HSE06 hybrid DFT gives the (001) surface of AlVO₄ (C2/m) (18.1 Å film) an ionisation energy of 8.2 eV.
optB86b-vdW predicts that a freestanding sheet of WMoSSe₃ (P2₁/m) (4 layers) has an ionisation energy of 5.0 eV.
HSEsol predicts that the (112̄0) surface of SrMg₂F₆ (P3̄1m) (5.2 Å film) has an ionisation energy of 10.0 eV.
HSEsol gives the (010) surface of RbNbS3 (Cmc21) (12.2 Å film) an ionisation energy of 5.1 eV.
r²SCAN+D3(BJ) predicts that a sheet of LiAlP2S6 (C2/c) (2 layers) has an ionisation energy of 6.7 eV.
HSE06 hybrid DFT predicts that the (11-20) surface of CdZn3Se3Te (P3m1) (4.1 Å film) has an ionisation energy of 6.5 eV.
DFT (PBEsol) gives the (010) surface of CsRb₄F₅ (C2/m) (6.0 Å film) an ionisation energy of 5.1 eV.
HSE06 hybrid DFT predicts that a freestanding sheet of Pb₂CdO₂Cl₂ (C2/m) (1 layer) has an ionisation energy of 6.6 eV.
HSE06 hybrid DFT predicts that the (100) surface of CsAg3Se2 (C2/m) (15.2 Å film) has an ionisation energy of 4.2 eV.
HISS+SOC predicts that the (001) surface of LaVO₄ (I4₁/a) (8.9 Å film) has an ionisation energy of 8.5 eV.
r²SCAN+D3(BJ) gives a sheet of ZrMoSe4 (Cm) (1 layer) an ionisation energy of 6.0 eV.
HSE06 hybrid DFT predicts that a film, in (100) orientation, of BaAl₂S₄ (about 8 Å thick (on the ordered crystal's own axes)) has an ionisation energy of 7.0 eV.
r2SCAN meta-GGA predicts that the (001) surface of monoclinic wolframite-type CuWO₄ (7.5 Å film) (remark: not the ground state) has an ionisation energy of 8.0 eV.
r²SCAN+rVV10 predicts that a sheet of PbGe2Br6 (C2/m) (1 layer) has an ionisation energy of 6.8 eV.
HSE06 hybrid DFT gives the (001) surface of TiSe₂ (Fd3̄m) (7.5 Å film) an ionisation energy of 5.8 eV.
BLYP predicts that the (010) surface of MgBeCd₂Te₄ (Cm) (11.0 Å film) has an ionisation energy of 5.1 eV.
WC gives the (11-20) surface of Al4PAs3 (P3m1) (4.0 Å film) an ionisation energy of 5.8 eV.
HSE12 gives the (010) surface of MgZn₂S₂Te (Imm2) (10.2 Å film) an ionisation energy of 5.7 eV.
HSEsol predicts that the (100) surface of MgCdSSe (Pmn2₁) (6.2 Å film) has an ionisation energy of 6.6 eV.
DFT (PBEsol) gives the (100) surface of Lu₂TlF₇ (Cmmm) (10.3 Å film) an ionisation energy of 7.7 eV.
r²SCAN+D3(BJ) predicts that a freestanding sheet of Sb₂SSe₂ (R3m) (3 layers) (remark: doubtful) has an ionisation energy of 5.9 eV.
rVV10 gives a sheet of ZrSnSe4 (Cmc21) (1 layer) an ionisation energy of 5.2 eV.
HSE06 hybrid DFT gives a sheet of WMoSeTe3 (Pmn21) (2 layers) (remark: doubtful) an ionisation energy of 5.4 eV.
r2SCAN meta-GGA gives the (010) surface of PbSnSSe (P2₁/m) (6.3 Å film) an ionisation energy of 4.5 eV.
MVS predicts that a freestanding sheet of SiSe (Cmc2₁) (2 layers) has an ionisation energy of 5.1 eV.
HSE12s predicts that the (010) surface of BaSn₂Te₃ (P1̄) (7.0 Å film) has an ionisation energy of 5.3 eV.
HSE06 hybrid DFT predicts that the (010) surface of ZnVO₃ (Cmcm) (15.2 Å film) has an ionisation energy of 7.1 eV.
BEEF-vdW predicts that the (010) surface of Sc2Te3 (Immm) (14.4 Å film) has an ionisation energy of 5.2 eV.
DFT (PBEsol) predicts that the (110) surface of YMoN3 (Pmc21) (12.1 Å film) has an ionisation energy of 6.0 eV.
vdW-DF2 gives a freestanding sheet of W₂Mo₃S₄Se₆ (Cm) (1 layer) an ionisation energy of 5.8 eV.
r²SCAN+D3(BJ) predicts that the (100) surface of NaLaTiO4 (P4/nmm) (9.4 Å film) has an ionisation energy of 5.0 eV.
r2SCAN meta-GGA gives the (110) surface of GeSiC (I4₁md) (4.7 Å film) an ionisation energy of 3.9 eV.